Simulation summary

dhcp Al (space group P63/mmc) (+1% biaxial strain in the (0001) plane) was studied in DFT-PBEsol, where its lattice parameter a equals 2.865 angstrom, its unit cell dimension c equals 9.286 angstrom, its density equals 2.715 g/cc, its ⟨dNN⟩ equals 2.850 angstrom, its min. Al–1NN distance equals 2.850 angstrom and its longest Al–neighbour distance in the first coordination sphere equals 2.865 angstrom. When unstrained Al (Fm-3m) is measured, the density is 2.7 g/cm³ (cast). Within DFT-PBE, GaSc2N3 (space group Immm) (under an applied pressure of 10 GPa) is found to have a lattice parameter a of 3.099 angstrom, a b lattice parameter of 4.439 angstrom, a unit cell dimension c of 9.185 angstrom, a density of 5.301 g/cc, a ⟨dNN⟩ of 2.161 angstrom and a min. Ga–1NN distance of 2.149 angstrom. Si5GeP8 (space group Pm) was studied in DFT-PBE, where its lattice parameter a equals 9.608 angstrom, its b lattice parameter equals 3.605 angstrom, its unit cell dimension c equals 9.631 angstrom, its density equals 2.642 g/cc, its ⟨dNN⟩ equals 2.254 angstrom and its lattice angle β of the conventional cell equals 119.7 deg. Sn3Si3C4Ge2 (space group P3m1) was studied in rev-vdW-DF2, where its lattice parameter a equals 3.354 angstrom, its unit cell dimension c equals 20.66 angstrom, its density equals 5.227 g/cc and its ⟨dNN⟩ equals 2.116 angstrom.